Compound; Symmetry; Case; Method; Remark; Result
tetragonal CuGdLiTe4; No. 129; -; PBEsol, harmonic; -; "lowest Γ-point optical phonon frequency (PBEsol, negative if imaginary) 8 1/cm; ω_max(Γ) (PBEsol, no NAC) 221 1/cm; lowest phonon frequency at cell-doubling q-points (PBEsol, negative if imaginary) -35 1/cm; most negative phonon frequency (PBEsol, 0 if no imaginary modes) -35 1/cm; upper edge of the PBEsol phonon spectrum 249 1/cm"
TiSnO4; Cmmm; -; PBEsol, harmonic; -; "lowest Γ-point optical phonon frequency (PBEsol, negative if imaginary) -107 1/cm; ω_max(Γ) (PBEsol, no NAC) 761 1/cm; lowest phonon frequency at cell-doubling q-points (PBEsol, negative if imaginary) -95 1/cm; most negative phonon frequency (PBEsol, 0 if no imaginary modes) -107 1/cm; upper edge of the PBEsol phonon spectrum 786 1/cm"
AlSiTe3; P-31m; -; PBEsol, harmonic; -; "lowest Γ-point optical phonon frequency (PBEsol, negative if imaginary) 60 1/cm; ω_max(Γ) (PBEsol, no NAC) 495 1/cm; lowest phonon frequency at cell-doubling q-points (PBEsol, negative if imaginary) 15 1/cm; most negative phonon frequency (PBEsol, 0 if no imaginary modes) 0 1/cm; upper edge of the PBEsol phonon spectrum 497 1/cm; PBEsol mean phonon frequency ⟨ω⟩ 169 1/cm"
trigonal Al4Fe3Mn2; No. 164; -; PBEsol, harmonic; relaxed again to a volume 9% smaller than its try's; "lowest Γ-point optical phonon frequency (PBEsol, negative if imaginary) 136 1/cm; ω_max(Γ) (PBEsol, no NAC) 391 1/cm; lowest phonon frequency at cell-doubling q-points (PBEsol, negative if imaginary) 60 1/cm; most negative phonon frequency (PBEsol, 0 if no imaginary modes) 0 1/cm; upper edge of the PBEsol phonon spectrum 414 1/cm; PBEsol mean phonon frequency ⟨ω⟩ 251 1/cm"
CuAu-ordered AsGa2Sb; -; element: Sb; PBEsol, harmonic; -; "lowest Γ-point optical phonon frequency (PBEsol, negative if imaginary) 60 1/cm; ω_max(Γ) (PBEsol, no NAC) 240 1/cm; lowest phonon frequency at cell-doubling q-points (PBEsol, negative if imaginary) 45 1/cm; most negative phonon frequency (PBEsol, 0 if no imaginary modes) 0 1/cm; upper edge of the PBEsol phonon spectrum 251 1/cm; PBEsol mean phonon frequency ⟨ω⟩ 157 1/cm"